{"compound": "fluorinated monoclinic HfO2(001), with 7.6 bridging F per nm², then modified (O replaced by 2 F: 5.7 per nm²)", "system": "recoil ejection of HfF from the surface, kick along the outward normal to the group HfF as a whole, which has 2 Hf-O and 5 Hf-F bonds to the surface and whose Hf lies 1.61 Å below the highest atom, 1.06 nm² cell at 0 K, one trajectory after a recoil of 7.658 eV, the departing fragment being the kicked atoms with any ligands that hung on them, less any that have broken away", "method": "r2SCAN molecular dynamics", "remark": "may be off, as the trajectory didn't conserve energy well", "E_kin,n of the outgoing fragment at 242.04 fs [eV]": 0.82, "E_kin,n of the outgoing fragment at 308.03 fs [eV]": 0.35}